Formula; Symmetry; Case; Theory; Valence band maximum below the vacuum level [eV]
orthorhombic ordered K₀.₅Na₀.₅C (010) surface; No. 62; 10.9-Å-thick slab; DFT-LDA; 4.9
triclinic LiCl₂ (100) surface; No. 2; 14.0-Å-thick slab; r²SCAN; 7.3